{"formula": "Cd2BaRb2Se3S", "sg": "Cm, no. 8", "xc": "DFT-HSE06", "remark": "doubtful: the cell and its end members may not have kept one structure", "ΔE_mix vs. C2/m Rb2BaCd2Se4 and C2/m Rb2BaCd2S4 [meV/atom]": 6.759}
{"formula": "Cd2BaRb2Se2S2", "sg": "Cm, no. 8", "xc": "WC", "remark": "doubtful: it includes the strain energy of another functional's geometry", "ΔE_mix vs. C2/m Rb2BaCd2Se4 and C2/m Rb2BaCd2S4 [meV/atom]": 2.065}